Computed values

[DD-PBE0 on HSE06 geometries] monoclinic ZrO₂ (space group P2₁/c, No. 14), complex of substitutional C on the O site and substitutional Si on the Zr site, charge +1, spin 1/2, on the O site with 4 Zr at a mean 2.21 Å, about C1 symmetry, nucleus: O with 1 C at 1.43 Å and 3 Zr at 2.14 to 2.41 Å, 1.43 Å from the atom with the most spin (remark: this charge is never the stable one): isotropic ¹⁷O hyperfine constant A_iso = -12.9 MHz, axial component of the ¹⁷O hyperfine tensor, (A∥ − A_iso)/2 = -19.8 MHz, nuclear quadrupole coupling constant of ¹⁷O = -7.10 MHz, Voronoi spin population of the atom = 0.112 electrons
[HSE] HfSiO₄ (space group I4₁/amd, No. 141), complex of antisite Si on the Hf sublattice and H at an interstitial site, charge +2, spin 1/2, about C1 symmetry, nucleus: O with 1 Si at 1.58 Å, 1 H at 1.81 Å and 1 Hf at 2.10 Å, 2.55 Å from the atom with the most spin: isotropic ¹⁷O hyperfine constant A_iso = -9.84 MHz, axial component of the ¹⁷O hyperfine tensor, (A∥ − A_iso)/2 = -11.7 MHz, nuclear quadrupole coupling constant of ¹⁷O = -3.05 MHz, EFG asymmetry parameter η = 0.61, Voronoi spin population of the atom = 0.067 electrons, net s-electron spin within the atom's projector augmented-wave sphere = 0.002 electrons
[HSE] α-quartz SiO2 (space group P3221), B on Si's site next to S on O's site, charge +2, spin 1/2, about C1 symmetry, nucleus: O with 1 S at 1.58 Å and 1 Si at 1.74 Å, 1.58 Å from the atom with the most spin: isotropic ¹⁷O hyperfine constant A_iso = -23.0 MHz, axial component of the ¹⁷O hyperfine tensor, (A∥ − A_iso)/2 = -33.2 MHz, nuclear quadrupole coupling constant of ¹⁷O = -9.67 MHz, EFG asymmetry parameter η = 0.21, Voronoi spin population of the atom = 0.181 electrons, net s-electron spin within the atom's projector augmented-wave sphere = 0.004 electrons
[r²SCAN on HSE06 geometries] monoclinic HfO₂ (space group P2₁/c, No. 14), substitutional Pd on the Hf site, charge -1, spin 1/2, about C1 symmetry, nucleus: O with 1 Pd at 1.97 Å and 2 Hf at 2.05 to 2.07 Å, 1.97 Å from the atom with the most spin (remark: in a test radical the isotropic part was over 25% off the all-electron value): isotropic ¹⁷O hyperfine constant A_iso = -10.6 MHz, axial component of the ¹⁷O hyperfine tensor, (A∥ − A_iso)/2 = -2.91 MHz
[r²SCAN on HSE06 geometries] corundum (Al₂O₃), complex of substitutional C on the O site and substitutional Zn on the Al site, charge +2, spin 1/2, about C1 symmetry, nucleus: O with 1 C at 1.42 Å and 3 Al at 1.90 to 2.16 Å, 1.42 Å from the atom with the most spin (remark: in a test radical the isotropic part was over 25% off the all-electron value): isotropic ¹⁷O hyperfine constant A_iso = -17.5 MHz, axial component of the ¹⁷O hyperfine tensor, (A∥ − A_iso)/2 = -13.2 MHz
[HSE] HfZrO4 (space group Pc), Ta on Hf's site, polar orthorhombic phase, Hf and Zr in alternate (001) planes, charge 0, spin 1/2, about C1 symmetry, nucleus: O with 1 Ta at 2.04 Å, 1 Zr at 2.14 Å and 1 Hf at 2.15 Å, 2.04 Å from the atom with the most spin: isotropic ¹⁷O hyperfine constant A_iso = 4.03 MHz, axial component of the ¹⁷O hyperfine tensor, (A∥ − A_iso)/2 = -3.79 MHz, nuclear quadrupole coupling constant of ¹⁷O = 2.68 MHz, EFG asymmetry parameter η = 0.19, Voronoi spin population of the atom = 0.041 electrons, net s-electron spin within the atom's projector augmented-wave sphere = -0.001 electrons
[DD-PBE0 on HSE06 geometries] A-type La₂O₃, substitutional Cu on the La site, charge -1, spin 1/2, about Cs symmetry, nucleus: O with 1 Cu at 1.93 Å and 3 La at 2.37 to 2.49 Å, 1.93 Å from the atom with the most spin, mean of 2 alike: isotropic ¹⁷O hyperfine constant A_iso = -31.2 MHz, axial component of the ¹⁷O hyperfine tensor, (A∥ − A_iso)/2 = -11.9 MHz, nuclear quadrupole coupling constant of ¹⁷O = -3.25 MHz, Voronoi spin population of the atom = 0.068 electrons
[HSE] tetragonal SrTiO₃, substitutional Re on the Ti site, charge +2, spin 1/2, about C1 symmetry, nucleus: O with 1 Re at 1.96 Å, 1 Ti at 1.99 Å and 2 Sr at 2.73 to 2.80 Å, 1.96 Å from the atom with the most spin (remark: some of the distortion may be the host's own): isotropic ¹⁷O hyperfine constant A_iso = -1.79 MHz, axial component of the ¹⁷O hyperfine tensor, (A∥ − A_iso)/2 = -9.34 MHz, nuclear quadrupole coupling constant of ¹⁷O = -3.07 MHz, EFG asymmetry parameter η = 0.39, Voronoi spin population of the atom = 0.062 electrons, site-projected net spin of p character (PAW sphere) = 0.036 electrons